Computed values

N on Ge's site at the coherent twin boundary on (111) in Ge [Fd-3m] (charge 0, with its carrier, as in a heavily doped crystal, relative to its site in the bulk) was studied in HSE06 on r2SCAN geometries (VASP) (remark: not checked against measurements; the cell has little or no gap), where its segregation energy in a hexagonally stacked layer 1.2 Å from the fault centre equals -0.019 eV and its relative energy of the site with local cubic stacking at a distance of 2.1 Å from the middle of the fault equals -0.055 eV.
Within r2SCAN (VASP), As_Ag at the (111) CTB in metallic silver [No. 225] (referenced to the corresponding site in the bulk crystal) (remark: not checked against measurements) is found to have a segregation energy in a hexagonally stacked layer 0.0 Å from the fault centre of -0.023 eV, a relative energy of the site with local cubic stacking at a distance of 2.4 Å from the middle of the fault of -0.014 eV and a relative energy of the site with local cubic stacking at a distance of 4.8 Å from the middle of the fault of -0.001 eV.